Calculated properties

Ti9Cd3CN2 (space group P-3m1) by HSE06 -> DOS within ~0.4 eV of EF 0.512 states/eV per atom